A neutral Ag vacancy defect (VAg) (site 2 of 3) in tetragonal Mg-Ag-In compound Mg4Ag3In (space group P4/mmm) (64-atom cell, from the pure elements) was studied in PET-MAD-S 1.6 (machine-learned potential), where its E_f equals 0.69 eV.